At the vdW-DF2 level, Sn at the Ta position (Sn_Ta) in orthorhombic Ta2O5 (Cmmm) (with 25% tin) (remark: doubtful) shows a net spin moment of the cell of 0.431 μB and a largest spin moment on one atom of 0.066 μB.